r2SCAN+rVV10 predicts that the band of the Si-O stretch of OH bonded to Si (5 modes per cell) at the reacting site before the step O-H* + MoO2Cl2 → O-MoO2Cl* + HCl on fully OH-passivated Si(111) (one group on each first-layer atom) (1.2 nm² surface cell) (remark: not checked against measurements; an idealized termination) has an infrared band strength per cell for out-of-plane polarisation of 230 km/mol.
rev-vdW-DF2 predicts that the band of the O-H stretch of OH bonded to Hf and O (one mode per cell) at the reacting site after the step O-HfCl3* + H2O2 → O-HfCl2(OOH)* + HCl (earlier: HfCl4 binds at O-H and loses Cl as HCl) on OH-terminated α-cristobalite SiO2(101) with 4.9 single Si-OH groups per nm² (1.6 nm² surface cell) (remark: not checked against measurements; the product may have lower forms) has an infrared band strength per cell for out-of-plane polarisation of 45 km/mol.
r2SCAN+rVV10 gives the band of the twist of CH2 bonded to C and N (the higher in wavenumber of 2 such; one mode per cell) at the reacting site before the step N-Hf(NH2)(NEtMe)2* + NH3 → N-Hf(NH2)2(NEtMe)* + HNEtMe (earlier: Hf(NEtMe)4 binds at N-H and loses NEtMe as HNEtMe, then NH3 replaces the grafted group's NEtMe with NH2, releasing HNEtMe) on β-Si3N4(0001) with 6.0 NH2/nm² and 6.0 NH/nm² (1.5 nm² surface cell) (remark: not checked against measurements) an infrared band strength per cell for out-of-plane polarisation of 5.6 km/mol.
PBEsol gives the band of the O-H stretch of hydrogen-bonded OH bonded to Ga and In (one mode per cell) at the reacting site before the step O-H* + O-AlCl2* → (O)2AlCl* + HCl (earlier: AlCl3 monomer binds at O-H and loses Cl as HCl) on InGaZnO4 (amorphous, surface OH: 6.9 nm⁻²) (1.2 nm² surface cell) (remark: not checked against measurements; one small patch, and a learned potential made the glass; other bonds also changed, which the equation doesn't show) an infrared band strength per cell for out-of-plane polarisation of 13 km/mol.
rev-vdW-DF2 predicts that the band of the bend of OH bonded to two Al (mixed with the bend of OH bonded to two Al and Mo; the 2nd highest in wavenumber of 3 such; 5 modes per cell) at the reacting site after the step O-H* + O-MoF5* → (O)2MoF4* + HF (earlier: MoF6 binds at O-H and loses F as HF) on hydroxylated α-Al2O3(0001), with 15.3 bridging OH per nm² (1.4 nm² cell) (remark: not checked against measurements; the product may have lower forms) has an infrared band strength per cell for out-of-plane polarisation of 28 km/mol.
PBEsol predicts that the band of the skeletal bend at CH bonded to two C and Rh (the 2nd highest in wavenumber of 3 such; 2 modes per cell) at the reacting site after the step RuCp2 → Ru(C5H5)* + C5H5* on adsorbate-free Rh(111) (1.0 nm² surface cell) (remark: not checked against measurements; the product may have lower forms) has an infrared band strength per cell for out-of-plane polarisation of 0.0 km/mol.
rev-vdW-DF2 gives the band of the N-C stretch of CH2 bonded to C and N (mixed with the N-C stretch of CH3 bonded to N; the higher in wavenumber of 2 such; one mode per cell) at the reacting site after the step Ge-H* + Hf(NEtMe)4 → Ge-NEtMe* + HfH(NEtMe)3 on Ge(100)-(2×1):H with one H bonded to each Ge of every dimer (1.3 nm² surface cell) (remark: not checked against measurements; the product may have lower forms) an infrared band strength per cell for out-of-plane polarisation of 0.9 km/mol.
PBEsol predicts that the band of the twist of NH2 bonded to two Mo (mixed with the wag of NH2 bonded to two Mo; the higher in wavenumber of 2 such; one mode per cell) at the reacting site after the step N2H4 → NH2* + NH2* (N2H4 dissociates at its N-N bond) on adsorbate-free Mo(110) (1.1 nm² surface cell) (remark: not checked against measurements; the product may have lower forms) has an infrared band strength per cell for out-of-plane polarisation of 0.0 km/mol.
r2SCAN+rVV10 gives the band of the S-H stretch of weakly hydrogen-bonded SH bonded to three Zn (2 modes per cell) on zinc-blende ZnS(110) with 1 ML of H2S (one per surface Zn), one-third dissociated into SH and H (1.2 nm² surface cell) (remark: not checked against measurements) an infrared band strength per cell for out-of-plane polarisation of 5.5 km/mol.
rev-vdW-DF2 predicts that the band of the Mo-O stretch of O bonded to Ir and Mo (one mode per cell) at the reacting site after the step MoO2Cl2 → MoOCl2* + O* on adsorbate-free Ir(111) (1.0 nm² surface cell) (remark: not checked against measurements; the product may have lower forms) has an infrared band strength per cell for out-of-plane polarisation of 0.8 km/mol.
rev-vdW-DF2 gives the band of the Hf-O stretch of O bonded to Hf and Si (mixed with the motion of the slab's own bonds; one mode per cell) at the reacting site after the step O-H* + Hf(NMe2)4 → O-Hf(NMe2)3* + HNMe2 on Si0.5Ge0.5(100) decorated with OH on each dimer's Si atom and H on its Ge atom, zigzag along the row (1.2 nm² surface cell) (remark: not checked against measurements; one random arrangement of the alloy; the product may have lower forms) an infrared band strength per cell for out-of-plane polarisation of 9.2 km/mol.
r2SCAN+rVV10 gives the band of the C-H stretch of CH2 bonded to Al and C (the lower in wavenumber of 2 such; one mode per cell) at the reacting site after the step O-H* + AlEt3 → O-AlEt2* + C2H6 on (-111) facet of monoclinic HfO2 hydroxylated to 2.3 terminal and 2.3 bridging OH sites per nm² (1.3 nm² surface cell) (remark: not checked against measurements; the product may have lower forms) an infrared band strength per cell for out-of-plane polarisation of 17 km/mol.
rev-vdW-DF2 gives the band of the C-C stretch of CH bonded to two C and Ru (mixed with the skeletal bend at Ru bonded to two C and 9 Ru; the 2nd highest in wavenumber of 3 such; one mode per cell) at the reacting site before the step C5H5* → C5H4* + H* (earlier: Cp is adsorbed alone) on adsorbate-free Ru(0001) (1.0 nm² surface cell) (remark: not checked against measurements) an infrared band strength per cell for out-of-plane polarisation of 1.4 km/mol.
r2SCAN+rVV10 gives the band of the O-H stretch of hydrogen-bonded OH bonded to Hf and two La (one mode per cell) at the reacting site before the step O-H* + O-HfCl3* → (O)2HfCl2* + HCl (earlier: HfCl4 binds at O-H and loses Cl as HCl) on hydroxylated hexagonal La2O3(0001), with 10.0 OH per nm² (1.2 nm² cell) (remark: not checked against measurements; one of several forms of this termination) an infrared band strength per cell for out-of-plane polarisation of 0.0 km/mol.
r2SCAN+rVV10 predicts that the band of the symmetric Ta-C stretch of CH bonded to two C and two Ta (the lower in wavenumber of 2 such; 2 modes per cell) at the reacting site after the step RuCp2 → Ru(C5H5)* + C5H5* on adsorbate-free Ta(110) (1.2 nm² surface cell) (remark: not checked against measurements; the product may have lower forms) has an infrared band strength per cell for out-of-plane polarisation of 0.0 km/mol.